Relaxed structures from a DFT study of Al on Zn's site next to a vacancy of Te in ZnTe (F-43m)

They can include metastable forms, forms that only their symmetry keeps from distorting, and reference structures, such as a clean host or a free molecule. Many lattices were held, and may come from another functional. Learned potentials proposed many of the starting structures, and made any amorphous part.

A supercell with the defect (1 Al, 31 Te and 31 Zn atoms, charge +1), relaxed in r2SCAN:
63
Lattice="0 0 12.2279 0 12.2279 0 -12.2279 0 0" pbc="T T T"
Zn -6.147 0.017 0.014
Zn -0.019 6.071 0.016
Zn -0.842 0.152 0.843
Te -10.791 1.478 1.538
Te -4.583 1.566 1.524
Te -7.662 4.535 1.514
Te -1.522 4.543 1.522
Te -10.642 7.616 1.468
Te -4.598 7.597 1.541
Te -7.657 10.701 1.51
Al -2.688 0.05 2.681
Zn -9.179 0.021 3.015
Zn -3.03 6.06 3.026
Zn -6.076 9.243 3.016
Zn -12.149 3.106 3.086
Zn -6.134 3.075 3.094
Zn -9.111 6.119 3.051
Zn -11.85 8.793 3.393
Te -4.374 10.801 4.374
Te -7.643 1.511 4.579
Te -1.523 1.574 4.583
Te -10.648 4.621 4.614
Te -4.585 4.6 4.59
Te -1.537 7.588 4.611
Te -7.588 7.692 4.56
Te -10.681 10.731 4.608
Zn -6.035 0.013 6.033
Zn -0.028 0.014 6.139
Zn -9.163 3.043 6.132
Zn -3.095 3.075 6.134
Zn -6.115 6.142 6.11
Zn -9.13 9.174 6.125
Zn -3.032 9.238 6.07
Zn -12.201 6.087 6.174
Te -4.578 1.513 7.649
Te -7.631 4.591 7.633
Te -4.557 7.686 7.596
Te -7.61 10.734 7.605
Te -10.691 1.505 7.656
Te -1.507 4.533 7.668
Te -10.678 7.662 7.652
Te -1.515 10.696 7.654
Zn -3.048 6.119 9.114
Zn -6.137 9.173 9.12
Zn -3.022 0.02 9.174
Zn -12.213 2.999 9.227
Zn -6.135 3.049 9.161
Zn -9.164 6.113 9.162
Zn -12.127 9.257 9.196
Zn -9.24 12.15 9.232
Te -7.66 1.512 10.692
Te -10.697 4.581 10.701
Te -4.605 4.618 10.659
Te -1.466 7.624 10.656
Te -7.644 7.656 10.683
Te -4.615 10.734 10.674
Te -1.521 1.461 10.787
Te -10.851 10.808 10.846
Zn -3.38 8.829 11.865
Zn -3.081 3.086 12.14
Zn -9.202 9.254 12.112
Zn -9.232 3.002 12.217
Zn -6.169 6.088 12.206

A supercell with the defect (1 Al, 31 Te and 31 Zn atoms, charge +1), relaxed in HSE06:
63
Lattice="0 0 12.2279 0 12.2279 0 -12.2279 0 0" pbc="T T T"
Zn -6.141 0.019 0.023
Zn -0.02 6.069 0.02
Zn -0.791 0.1 0.789
Te -10.791 1.478 1.538
Te -4.563 1.552 1.534
Te -7.658 4.53 1.515
Te -1.524 4.539 1.523
Te -10.642 7.612 1.471
Te -4.599 7.598 1.542
Te -7.655 10.701 1.513
Al -2.664 0.023 2.657
Zn -9.178 0.022 3.015
Zn -3.027 6.063 3.025
Zn -6.07 9.245 3.022
Zn -12.154 3.102 3.089
Zn -6.124 3.069 3.094
Zn -9.107 6.114 3.052
Zn -11.859 8.805 3.386
Te -4.36 10.812 4.359
Te -7.642 1.511 4.579
Te -1.533 1.556 4.563
Te -10.65 4.62 4.616
Te -4.585 4.603 4.589
Te -1.537 7.59 4.611
Te -7.59 7.695 4.561
Te -10.681 10.734 4.608
Zn -6.033 0.009 6.031
Zn -0.033 0.016 6.134
Zn -9.162 3.041 6.134
Zn -3.094 3.067 6.123
Zn -6.115 6.144 6.112
Zn -9.13 9.178 6.13
Zn -3.035 9.242 6.064
Zn -12.203 6.089 6.177
Te -4.579 1.512 7.646
Te -7.633 4.594 7.634
Te -4.559 7.692 7.596
Te -7.619 10.742 7.614
Te -10.695 1.504 7.657
Te -1.51 4.528 7.662
Te -10.683 7.669 7.658
Te -1.517 10.696 7.653
Zn -3.051 6.115 9.108
Zn -6.139 9.179 9.123
Zn -3.02 0.022 9.173
Zn -12.212 3.001 9.227
Zn -6.139 3.046 9.16
Zn -9.165 6.117 9.164
Zn -12.137 9.26 9.207
Zn -9.257 12.152 9.251
Te -7.66 1.508 10.696
Te -10.697 4.583 10.702
Te -4.61 4.618 10.658
Te -1.47 7.617 10.655
Te -7.651 7.667 10.687
Te -4.613 10.738 10.676
Te -1.522 1.464 10.786
Te -10.886 10.821 10.879
Zn -3.369 8.837 11.875
Zn -3.086 3.084 12.143
Zn -9.212 9.261 12.123
Zn -9.231 3.001 12.217
Zn -6.173 6.091 12.206

A supercell with the defect (1 Al, 31 Te and 31 Zn atoms, charge +1), relaxed in PBEsol:
63
Lattice="0 0 12.2279 0 12.2279 0 -12.2279 0 0" pbc="T T T"
Zn -6.151 0.016 0.014
Zn -0.023 6.07 0.024
Zn -0.822 0.189 0.818
Te -10.781 1.491 1.544
Te -4.595 1.575 1.518
Te -7.662 4.538 1.513
Te -1.524 4.535 1.523
Te -10.634 7.607 1.472
Te -4.607 7.589 1.54
Te -7.659 10.698 1.509
Al -2.676 0.063 2.665
Zn -9.177 0.019 3.018
Zn -3.026 6.062 3.024
Zn -6.074 9.243 3.018
Zn -12.152 3.108 3.093
Zn -6.138 3.08 3.095
Zn -9.108 6.117 3.054
Zn -11.828 8.774 3.419
Te -4.378 10.803 4.377
Te -7.643 1.511 4.58
Te -1.518 1.581 4.593
Te -10.643 4.62 4.618
Te -4.584 4.601 4.589
Te -1.536 7.578 4.623
Te -7.586 7.69 4.561
Te -10.67 10.731 4.62
Zn -6.036 0.011 6.033
Zn -0.028 0.014 6.142
Zn -9.161 3.041 6.133
Zn -3.096 3.079 6.137
Zn -6.113 6.141 6.11
Zn -9.126 9.169 6.13
Zn -3.035 9.238 6.066
Zn -12.195 6.084 6.176
Te -4.58 1.513 7.648
Te -7.631 4.591 7.632
Te -4.558 7.685 7.596
Te -7.612 10.733 7.605
Te -10.688 1.504 7.659
Te -1.506 4.535 7.666
Te -10.677 7.661 7.657
Te -1.515 10.693 7.655
Zn -3.05 6.117 9.111
Zn -6.142 9.17 9.117
Zn -3.025 0.018 9.169
Zn -12.207 3.009 9.219
Zn -6.137 3.048 9.159
Zn -9.162 6.112 9.161
Zn -12.13 9.255 9.199
Zn -9.239 12.148 9.232
Te -7.662 1.511 10.69
Te -10.697 4.585 10.703
Te -4.607 4.617 10.654
Te -1.466 7.614 10.65
Te -7.648 7.657 10.683
Te -4.626 10.735 10.664
Te -1.522 1.47 10.772
Te -10.859 10.816 10.85
Zn -3.4 8.81 11.845
Zn -3.085 3.083 12.137
Zn -9.208 9.253 12.114
Zn -9.226 3.008 12.213
Zn -6.17 6.086 12.2

A supercell with the defect (1 Al, 31 Te and 31 Zn atoms, charge +1), relaxed in RPBE:
63
Lattice="0 0 12.2279 0 12.2279 0 -12.2279 0 0" pbc="T T T"
Zn -6.131 0.021 0.03
Zn -0.026 6.064 0.024
Zn -0.715 12.14 0.709
Te -10.803 1.467 1.513
Te -4.53 1.52 1.544
Te -7.649 4.527 1.523
Te -1.525 4.528 1.523
Te -10.649 7.611 1.472
Te -7.655 10.699 1.516
Te -4.594 7.612 1.554
Al -2.606 12.168 2.598
Zn -9.176 0.043 2.998
Zn -3.024 6.063 3.02
Zn -6.071 9.251 3.039
Zn -12.148 3.091 3.083
Zn -6.104 3.055 3.094
Zn -9.108 6.118 3.061
Zn -11.893 8.839 3.36
Te -4.356 10.82 4.353
Te -1.54 1.528 4.527
Te -7.639 1.509 4.581
Te -10.656 4.62 4.621
Te -4.583 4.607 4.589
Te -1.551 7.6 4.61
Te -7.595 7.702 4.571
Te -10.684 10.752 4.595
Zn -6.038 12.226 6.035
Zn -0.045 0.018 6.124
Zn -9.163 3.041 6.134
Zn -3.093 3.052 6.102
Zn -6.121 6.145 6.116
Zn -9.147 9.192 6.127
Zn -3.058 9.247 6.063
Zn -12.211 6.104 6.178
Te -4.581 1.512 7.644
Te -7.638 4.596 7.639
Te -4.568 7.694 7.604
Te -7.643 10.753 7.636
Te -10.703 1.501 7.656
Te -1.515 4.524 7.655
Te -10.692 7.685 7.67
Te -1.523 10.694 7.651
Zn -3.056 6.117 9.113
Zn -6.14 9.191 9.132
Zn -3.006 0.042 9.171
Zn -12.217 3.006 9.225
Zn -6.138 3.049 9.161
Zn -9.168 6.127 9.166
Zn -12.158 9.266 9.221
Zn -9.288 12.169 9.284
Te -7.659 1.509 10.704
Te -10.695 4.586 10.701
Te -4.61 4.616 10.668
Te -1.472 7.619 10.667
Te -7.659 7.68 10.696
Te -4.603 10.754 10.675
Te -1.495 1.45 10.795
Te -10.948 10.837 10.941
Zn -3.336 8.889 11.919
Zn -3.079 3.065 12.138
Zn -9.226 9.266 12.136
Zn -9.231 3.006 12.225
Zn -6.17 6.106 12.216
